KReF6 (Fm-3m, no. 225) was studied in SevenNet-0 (machine-learned potential), where its atomic volume equals 23.6 Å^3/atom.

Within PET-OMAD-S (machine-learned potential), Rh3Au (Cmmm, no. 65) is found to have a bulk elastic modulus of 241 GPa.

Within PET-MAD-S 1.6+D3(BJ) (machine-learned potential), RbPaF6 (Cmme, no. 67) is found to have an E_form of -3.84 eV atom⁻¹.

rhombohedral bismuth (R-3m, no. 166) (-1% equibiaxial strain in (10-10)) was studied in r²SCAN, where its mean density of states in a window of roughly ±0.2 eV centred on EF equals 0.071 states/eV per atom, its strain energy per atom equals 1.087 meV/atom and its mean biaxial stress (tension positive) equals -0.487 GPa.

LaV2O6 (C2/m, no. 12) (+3% equibiaxial strain in (010)) was studied in GGA-PBEsol, where its magnetic moment per atom equals 0.11 μ_B/atom.

Within AM05, Cr3Pd (Pm-3n, no. 223) (remark: doubtful: it includes the strain energy of another functional's geometry) is found to have an E_form of 0.21 eV atom⁻¹.

Within GGA-PBEsol, CuGe4Se5 (Immm, no. 71) is found to have a mean density of states in a window of roughly ±0.2 eV centred on EF of 0.359 states/eV per atom.

Within r2SCAN+SOC, WAs (Cmcm) is found to have an atomic volume of 15.9 Å^3/atom.

Within DFT-LDA, TiMnFePt (Pmmm, no. 47) is found to have a mean density of states in a window of roughly ±0.2 eV centred on EF of 1.015 states/eV per atom, a ⟨vF⟩ of 2.574 10⁵ m/s, a spin polarisation of the electronic states near the Fermi level of -14.17 % and a largest atomic spin magnetic moment of 2.642 μB.

C22H24S2 (P-1) (at 2 GPa) was studied in PBEsol+D3(BJ), where its computed energy gap equals 2.51 eV.

Within MACE-MPA-0 (machine-learned potential), Fe5Co6In (Immm, no. 71) (+1.6% equibiaxial strain in (001)) is found to have an atomic volume of 12.5 Å^3/atom.

Rb2LaInO4 (P2/m, no. 10) (lattice parameters set to Rb2LaYO4 values) was studied in HSE, where its computed energy gap equals 3.19 eV.